DFT results

H-terminated Si(100)-(2×1) with one H per dimer atom, reaction Si-H* + BCl3 → Si-BCl2* + HCl (ligand exchange on a hydrogen-ended surface), slab model with a 1.18 nm² lateral cell; RPBE//r2SCAN+rVV10 (remark: not checked against measurements); forward reaction barrier from the adsorbed state 1.75 eV; transition state energy with respect to the isolated reactants 1.95 eV; energy barrier of the reverse surface reaction, from adsorbed products 0.94 eV; Ea,overall incl. desorption (largest energy increase from any state to a later one) 1.95 eV
the intermediate in the aqueous cleavage of the Si-Cl bond of SiH3-Cl by water (helped by HF), 3 further explicit waters, etchant at 1 mol/L, associative path; at this point: adduct; B3LYP-D4/C-PCM; interatomic distance r(Si-Cl) for the bond to the departing group 2.292 Å; Si–O distance to the incoming group 2.015 Å; ∠(new ligand–central atom–leaving group) 178 degrees
amorphous InGaZnO4 of low density (5.53 g/cm³), O atom (bonded to 3 In and 1 Zn; 2.69 Å from the defect) at an O vacancy holding two H (charge 0; as two H on metals; the missing O was bonded to 3 In and 1 Ga; nearest metals Ga at 1.9 Å, In at 2.3 Å, In at 2.4 Å, In at 2.8 Å and In at 3.6 Å); r2SCAN (remark: such values missed their lab check; a learned potential made the glass; includes a lasting rearrangement of the glass); ¹⁷O quadrupole coupling constant (C_Q) 3.26 MHz; quadrupole asymmetry parameter η 0.44
polar orthorhombic (Pca21) HfO2 with Ni on 6.25% of the cation sites and compensating vacancies on 3.12% of the O sites, stress-free, one quasi-random Hf30Ni2O62 cell, lowest unconstrained path found for polarization reversal in 32 formula units; r2SCAN (remark: not checked against measurements; an electronic state is unsure); ΔEsw (switching barrier) 40.4 meV per formula unit
benzene adsorbed on TiN(111), with a full layer of NH in the places of the next N, coverage 1.08 per nm², intact; rev-vdW-DF2 (remark: not checked against measurements; an idealized termination); adsorption energy, defined as E(adsorbate/surface) − E(surface) − E(free adsorbate) -0.40 eV
rutile TiO2, Ni_{Ti}; DD-RSH-CAM (remark: this charge state isn't settled); d_min(Ni–O), q = 0 1.90 Å; Δr(Ni) from the lattice site, q = 0 0.14 Å; d_min(Ni–O), q = -2 2.06 Å; Δr(Ni) from the lattice site, q = -2 0.00 Å; d_min(Ni–O), q = -4 2.05 Å; Δr(Ni) from the lattice site, q = -4 0.01 Å
the reaction Ru(cyclo[C(CHCH3)CHCHCHCH])(EtCp)* → Ru(EtCp)* + cyclo[C(CHCH3)CHCHCHCH]* on Ru(10-11); harmonic transition-state theory on r2SCAN+rVV10//rev-vdW-DF2 (remark: the same calculation in rev-vdW-DF2 missed its lab check on barriers; close to its periodic image, so may depend on the cell's size; no saddle, and the path may rise further); log10(k1/s⁻¹), forward step, T = 200 °C -0.6; log10(k1/s⁻¹), forward step, T = 300 °C 1.9; log10(k1/s⁻¹), forward step, T = 400 °C 3.7; log10(k_rev/s⁻¹) at 300 °C, per site at unit coverages -5.0
surface-hydroxylated (0001) α-Al2O3 (areal density of bridging OH = 15.3 nm⁻²), C atom (bonded to H, O and 2 C) of intact adsorbed AlMe2(OiPr), surface coverage 0.73 nm⁻²; r2SCAN+rVV10; r(C-H) 1.10 Å; r(C-O) 1.42 Å; bond distance R(C–C) 1.52 Å; perpendicular height above the outermost heavy atom of the adsorbate-free substrate 3.4 Å
hydroxylated (101) surface of α-cristobalite SiO2, 4.9 OH nm⁻², all single silanols, reaction O-SiH2(NEt2)* + H → O-SiH(NEt2)* + H2 (hydrogen abstraction by a radical; following O-H* + SiH2(NEt2)2 → O-SiH2(NEt2)* + HNEt2; the grafted Si is bonded to one O of the surface), slab model with a 1.63 nm² lateral cell; r2SCAN+rVV10 (remark: not checked against measurements); adsorption energy of the reactant before it reacts (negative values mean binding) -0.07 eV; E(separated products) − E(separated reactants) -0.62 eV; E_rxn with the gaseous product still adsorbed, relative to the separated reactants -0.67 eV; E_des of the gaseous product 0.05 eV
polar orthorhombic (Pca21) Hf0.5Zr0.5O2 with Ti on 18.8% of the cation sites, cell relaxed to zero stress, single Hf13Zr13Ti6O64 SQS, all units switched together via the tetragonal structure; r2SCAN+rVV10 (remark: this method missed its lab check; the tetragonal structure is distorted; real films switch at far lower fields); forward intrinsic coercive field (maximum-slope estimate from the switching path) 16.2 MV/cm; backward-switching intrinsic Ec, from the steepest gradient of the energy–polarization path 11.4 MV/cm
amorphous HfO2 with 6.7 OH per nm², reaction Hf(NMe2)4 → HfC8H24N4(H)* (in which the surface's O-H bond parts, with what it took from the surface in brackets; Hf(NMe2)4 = tetrakis(dimethylamido)hafnium) at a full inhibitor layer of methoxytrimethylsilane (bound by SiMe3(OMe) + H* → SiC3H9* + CH4O; 2.5 per nm²), 1.19 nm² cell; ωB97M-V//r2SCAN+rVV10 (remark: not checked against measurements; a product has no bond to the surface, and might desorb; one patch of a glass that a learned potential made); final-state energy with products adsorbed, relative to reactants at infinite separation -0.90 eV
distorted form of the adsorbate-free c-TaN(100) surface, C atom (in C2H6N; bonded to 3 H and N; one of 2 alike) of reacted SiMe3(NMe2) (split into C3H9Si (on N) and C2H6N (on Ta)), surface coverage 0.65 nm⁻²; RPBE ΔSCF on r2SCAN+rVV10 geometries (remark: its lab check passed, but had no case like this; the thin slab distorts; the surface is metastable, as it has a lower form; the slab is probably too thin, so it may be 0.4 eV off; other products may be lower); C 1s binding energy (referenced to the Fermi level, calibrated to one measured line) 285.89 eV
cubic SrTiO3 (space group Pm-3m), Cu_{i}; HSE06; d_min(Cu–O), q = +3 1.80 Å; d_min(Cu–O), q = +2 1.90 Å; d_min(Cu–O), q = +1 1.91 Å
silicon-doped Hf0.5Zr0.5O2, orthorhombic, space group Pbcn (No. 60), 3.12% cation-site doping, fully relaxed Zr16Hf15SiO64 supercell, one special quasi-random structure; r2SCAN+rVV10; effective CN of Si 5.8; average bond distance of Si to its bonded neighbors 1.834 Å; effective CN of Hf 5.8; average bond distance of Hf to its bonded neighbors 2.079 Å; effective CN of Zr 5.8; average bond distance of Zr to its bonded neighbors 2.095 Å
glassy Zr2Al2O7, reaction Zr-O + HF → Zr-F + H-O of one molecule with one Zr-O bond, single typical site, bond length 2.28 Å, first shell of target Zr: 8 O, of leaving O: 2 Al and 2 Zr, angles to the bond at O: 99°, 102°, 135°; PBE0-D3(BJ) on r2SCAN+rVV10 geometries (remark: a learned potential made the glass); calculated Γ-point band gap of the cell before the molecule is introduced 5.81 eV
free-standing (01-11) film of 6 cation layers cut from hexagonal (P-3m1) La2O3, indexed on a 3.9 × 3.9 × 6.1 Å cell, 2×1 cell, with 3 × (O replaced by NH) on each face per 55 Å² cell; r2SCAN+rVV10 (remark: not checked against measurements); ⟨q_Bader⟩ of cations in cation layer 1 (surface layer = 1, average of both faces) 2.02 e; ⟨q_Bader⟩ of cations in cation layer 2 (surface layer = 1, average of both faces) 2.08 e; ⟨q_Bader⟩ of cations in cation layer 3 (surface layer = 1, average of both faces) 2.08 e